amorphous In-Ga-Zn-O (In:Ga:Zn = 3:2:1), Ga atom (bonded to 5 O at 1.81 to 2.01 Å), defect-free quenched configuration #1 by HSE06 on r²SCAN geometries (remark: such values missed their lab check; a learned potential made the glass; the sign means little, as η is near 1) → gallium-71 quadrupolar coupling C_Q 23.8 MHz
amorphous In-Ga-Zn-O (In:Ga:Zn = 1:3:6), Ga atom (bonded to 4 O at 1.82 to 1.88 Å), defect-free quenched configuration #1 by HSE06 on r²SCAN geometries (remark: such values missed their lab check; a learned potential made the glass) → gallium-71 quadrupolar coupling C_Q -11.5 MHz
amorphous In-Ga-Zn-O (In:Ga:Zn = 1:1:2), Ga atom (bonded to 4 O; 3.35 Å from the defect) at an O vacancy holding two H (charge 0; as two H on metals; the missing O was bonded to 2 In and 2 Zn; nearest metals Zn at 1.8 Å, In at 2.2 Å, In at 2.4 Å, Zn at 3.0 Å and Ga at 3.4 Å) by r²SCAN (remark: such values missed their lab check; a learned potential made the glass) → gallium-71 quadrupolar coupling C_Q 16.2 MHz, asymmetry η$_Q$ of the quadrupole coupling tensor 0.61
amorphous indium-gallium oxide (1:2 In:Ga), Ga atom (bonded to 5 O; 3.54 Å from the defect) at an O vacancy (charge +2; the missing O was bonded to 1 In and 2 Ga; nearest metals In at 1.9 Å, Ga at 2.0 Å, Ga at 2.1 Å, In at 3.3 Å and In at 3.4 Å) by r²SCAN (remark: such values missed their lab check; a learned potential made the glass; includes a lasting rearrangement of the glass; the sign means little, as η is near 1) → gallium-71 quadrupolar coupling C_Q -27.2 MHz, asymmetry η$_Q$ of the quadrupole coupling tensor 0.92
amorphous In-Ga-Zn oxide (In:Ga:Zn = 1:3:2), Ga atom (bonded to 4 O; 3.24 Å from the defect) at an O vacancy holding one H (charge -1; as H on metal; the missing O was bonded to 1 In, 1 Ga and 1 Zn; nearest metals Zn at 1.5 Å, Ga at 1.6 Å, In at 2.4 Å, Ga at 3.1 Å and Zn at 3.3 Å) by LAK on r²SCAN geometries (remark: such values missed their lab check; a learned potential made the glass; the structure isn't a minimum in HSE06; metals trap two of the electrons, and in HSE06 such forms are almost never as stable as charge +1) → gallium-71 quadrupolar coupling C_Q -19.8 MHz
Ga$_2$O$_3$ (amorphous), Ga atom (bonded to 4 O; 3.06 Å from the defect) at an O vacancy holding one H (charge +1; as H on metal; the missing O was bonded to 3 Ga; nearest metals Ga at 1.7 Å, Ga at 1.9 Å, Ga at 2.5 Å, Ga at 3.1 Å and Ga at 3.5 Å) by HSE06 on r²SCAN geometries (remark: such values missed their lab check; a learned potential made the glass) → gallium-71 quadrupolar coupling C_Q 28.5 MHz
amorphous indium-gallium oxide (1:1 In:Ga), Ga atom (bonded to 3 O and 1 H; to 4 O without the defect; 1.72 Å from the defect) at an O vacancy holding two H (charge +2; as one H on metal and a hydroxyl; the missing O was bonded to 1 In and 2 Ga; nearest metals Ga at 1.8 Å, Ga at 1.9 Å, In at 2.4 Å, Ga at 3.4 Å and In at 3.8 Å) by HSE06 on r²SCAN geometries (remark: such values missed their lab check; a learned potential made the glass) → gallium-71 quadrupolar coupling C_Q -31.5 MHz
InGaZnO$_4$ (amorphous), Ga atom (bonded to 4 O; 3.71 Å from the defect) at an O vacancy (charge +2; the missing O was bonded to 1 In, 1 Ga and 1 Zn; nearest metals Ga at 2.1 Å, Zn at 2.1 Å, In at 2.5 Å, Ga at 3.0 Å and Zn at 3.4 Å) by r²SCAN (remark: such values missed their lab check; a learned potential made the glass) → gallium-71 quadrupolar coupling C_Q 17.4 MHz, asymmetry η$_Q$ of the quadrupole coupling tensor 0.54
amorphous In-Ga-Zn-O (In:Ga:Zn = 2:3:1), Ga atom (bonded to 5 O; 3.21 Å from the defect) at an O vacancy holding one H (charge -1; as H on metal; the missing O was bonded to 1 In and 2 Ga; nearest metals Ga at 2.0 Å, In at 2.1 Å, Ga at 2.2 Å, Ga at 2.6 Å and Ga at 3.4 Å) by HSE06 on r²SCAN geometries (remark: such values missed their lab check; a learned potential made the glass; it may ionize in a larger cell; metals trap two of the electrons, and in HSE06 such forms are almost never as stable as charge +1) → gallium-71 quadrupolar coupling C_Q -19.1 MHz
amorphous Ga-Zn oxide (Ga:Zn = 5:1), Ga atom (with a share of the trapped electrons; neighbours O at 1.83, 1.88 and 1.98 Å; nearest metal Ga at 2.44 Å; 1.7 Å from the defect) at an O vacancy holding one H (charge -1; as H on metal; the missing O was bonded to 3 Ga; nearest metals Ga at 1.5 Å, Ga at 1.7 Å, Ga at 1.9 Å, Ga at 3.3 Å and Ga at 3.5 Å) by r²SCAN (remark: such values missed their lab check; a learned potential made the glass; metals trap two of the electrons, and in HSE06 such forms are almost never as stable as charge +1) → gallium-71 quadrupolar coupling C_Q 27.2 MHz, asymmetry η$_Q$ of the quadrupole coupling tensor 0.58
amorphous indium-gallium oxide (3:1 In:Ga), Ga atom (bonded to 4 O; 3.31 Å from the defect) at interstitial H (charge +1; as a hydroxyl; nearest metals In at 2.8 Å, Ga at 2.9 Å, In at 2.9 Å, In at 3.1 Å and In at 3.1 Å) by r²SCAN (remark: such values missed their lab check; a learned potential made the glass; includes a lasting rearrangement of the glass) → gallium-71 quadrupolar coupling C_Q -10.8 MHz, asymmetry η$_Q$ of the quadrupole coupling tensor 0.80
amorphous In-Ga-Zn oxide (In:Ga:Zn = 2:2:1), Ga atom (bonded to 5 O at 1.88 to 2.09 Å), defect-free, quenched sample 1 by r²SCAN with semicore states (remark: such values missed their lab check; a learned potential made the glass) → gallium-71 quadrupolar coupling C_Q -8.0 MHz
amorphous In-Ga-Zn-O (In:Ga:Zn = 2:1:1), Ga atom (bonded to 5 O; 2.94 Å from the defect) at interstitial H (charge -1; as a hydroxyl; nearest metals In at 2.7 Å, In at 2.8 Å, In at 2.9 Å, Ga at 2.9 Å and Ga at 2.9 Å) by r²SCAN (remark: such values missed their lab check; a learned potential made the glass; metals trap two of the electrons, and in HSE06 such forms are almost never as stable as charge +1; includes a lasting rearrangement of the glass) → gallium-71 quadrupolar coupling C_Q 11.9 MHz, asymmetry η$_Q$ of the quadrupole coupling tensor 0.27
amorphous In-Ga-Zn-O (In:Ga:Zn = 1:2:1), Ga atom (bonded to 4 O; 2.79 Å from the defect) at interstitial H (charge -1; as a hydroxyl; nearest metals Ga at 2.4 Å, In at 2.5 Å, Ga at 2.8 Å, Ga at 2.9 Å and In at 3.0 Å) by HSE06 on r²SCAN geometries (remark: such values missed their lab check; a learned potential made the glass; it may ionize in a larger cell; metals trap two of the electrons, and in HSE06 such forms are almost never as stable as charge +1; includes a lasting rearrangement of the glass; the sign means little, as η is near 1) → gallium-71 quadrupolar coupling C_Q 9.5 MHz
amorphous In-Ga-Zn-O (In:Ga:Zn = 2:1:2), Ga atom (bonded to 4 O; 3.24 Å from the defect) at interstitial H (charge -1; as H on metal; nearest metals Ga at 1.6 Å, Ga at 2.1 Å, Zn at 2.9 Å, Ga at 3.2 Å and Ga at 3.2 Å) by r²SCAN (remark: such values missed their lab check; a learned potential made the glass; usually not the lowest form at this charge) → gallium-71 quadrupolar coupling C_Q 26.4 MHz, asymmetry η$_Q$ of the quadrupole coupling tensor 0.57
amorphous In-Ga-Zn-O (In:Ga:Zn = 4:1:1), Ga atom (bonded to 6 O at 1.94 to 2.15 Å), defect-free quenched configuration #4 by LAK on r²SCAN geometries (remark: such values missed their lab check; a learned potential made the glass) → gallium-71 quadrupolar coupling C_Q 13.9 MHz
amorphous In-Ga-Zn oxide (In:Ga:Zn = 4:2:3), Ga atom (bonded to 5 O at 1.84 to 2.32 Å), defect-free, quenched sample 1 by HSE06 on r²SCAN geometries (remark: such values missed their lab check; a learned potential made the glass) → gallium-71 quadrupolar coupling C_Q -18.9 MHz
amorphous In-Ga-Zn oxide (In:Ga:Zn = 2:1:3), Ga atom (bonded to 4 O; 3.63 Å from the defect) at interstitial H (charge -1; as H on metal; nearest metals Zn at 1.6 Å, Zn at 1.9 Å, Zn at 2.8 Å, Zn at 3.0 Å and In at 3.1 Å) by LAK on r²SCAN geometries (remark: such values missed their lab check; a learned potential made the glass; the structure isn't a minimum in HSE06; usually not the lowest form at this charge) → gallium-71 quadrupolar coupling C_Q 16.1 MHz
amorphous In-Ga-Zn oxide (In:Ga:Zn = 5:1:3), Ga atom (bonded to 4 O at 1.84 to 1.88 Å), defect-free, quenched sample 4 by r²SCAN with semicore states (remark: such values missed their lab check; a learned potential made the glass) → gallium-71 quadrupolar coupling C_Q 20.1 MHz
amorphous In-Ga-Zn-O (In:Ga:Zn = 1:4:1), Ga atom (neighbours O at 1.83, 1.86 and 1.92 Å; H at 1.55 Å; nearest metal Zn at 2.95 Å; 1.55 Å from the defect) at interstitial H (charge -1; as H on metal; nearest metals Ga at 1.6 Å, Ga at 2.9 Å, Ga at 3.1 Å, In at 3.2 Å and In at 3.2 Å) by r²SCAN (remark: such values missed their lab check; a learned potential made the glass; usually not the lowest form at this charge; includes a lasting rearrangement of the glass) → gallium-71 quadrupolar coupling C_Q -22.5 MHz, asymmetry η$_Q$ of the quadrupole coupling tensor 0.62
amorphous In-Ga-Zn-O (In:Ga:Zn = 3:1:1), Ga atom (bonded to 4 O; 3.87 Å from the defect) at interstitial H (charge -1; as H on metal; nearest metals In at 1.8 Å, In at 2.2 Å, Ga at 2.9 Å, In at 3.0 Å and Zn at 3.7 Å) by r²SCAN (remark: such values missed their lab check; a learned potential made the glass; usually not the lowest form at this charge; includes a lasting rearrangement of the glass) → gallium-71 quadrupolar coupling C_Q -18.1 MHz, asymmetry η$_Q$ of the quadrupole coupling tensor 0.53